Calculated properties

La8O5N3 [R-3m, No. 166]; r²SCAN; optical dielectric constant (real part, 633 nm): -2.7; imaginary part of the relative permittivity at 633 nm: 0.57
NiGaGe [R-3m, No. 166]; r²SCAN; 4s orbital population per Ge atom (occupied states): 1.4; E_F-referenced center of mass of the occupied Ge 4s partial DOS: -8.94 eV; 4p orbital population per Ge atom (occupied states): 2.7; E_F-referenced center of mass of the occupied Ge 4p partial DOS: -4.03 eV
Y2MgIr3Ga4 [P-4m2, No. 115]; r²SCAN; DOS at the Fermi level (SOC included): 0.48 per eV per atom
BaYAuTe3 [P21/m, No. 11]; HSE06; calculated direct gap E_g^dir: 1.02 eV; calculated fundamental gap including spin–orbit effects: 0.77 eV; calculated direct band gap with SOC: 0.89 eV
LaCuF6 [R-3, No. 148]; HSE06; calculated energy band gap: 4.3 eV
LaIn [Pmma]; r²SCAN; optical dielectric constant (real part, 633 nm): -3.0; imaginary part of the relative permittivity at 633 nm: 24
NiIrZn [C2/m, No. 12]; r²SCAN; minimum nickel–iridium bond distance d_min: 2.57 angstrom; minimum nickel–zinc bond distance d_min: 2.57 angstrom
K2CuTaS4 [Fddd]; r2SCAN+rVV10; a-axis electron effective mass: 1.1 m_0; electron effective mass along [010]: 2.2 m_0; electron mass parallel to the c-axis: 18 m_0
Sr3CaMnO6 [R-3c, No. 167]; r2SCAN+U shifted to the HSE06 gap; n_⊥c (λ = 589 nm): 2.06; refractive index at 589 nm for light polarized along c: 2.11
BiFeCr2O8 [C2/m, No. 12]; r2SCAN+U; net magnetization: 0.1 μ_B/atom
WO3 [P63cm]; r²SCAN; B/G: 2.19; v_l: 5.60 km/s; shear-wave speed c_s: 2.98 km/s; mean sound velocity v_m: 3.33 km/s; Debye temp.: 401 K; κ_min: 1.1 W/(m K); vs lab value: WO3 (phase not stated): Debye temperature = 380 K (1 to 55 K, calorimetric, heat capacity)
Zr3Mn2Al6 [Pmmn, No. 59]; r²SCAN; average Bader volume of Zr: 16.5 Å^3; average Bader volume of Mn: 17.4 Å^3; average Bader volume of Al: 17.7 Å^3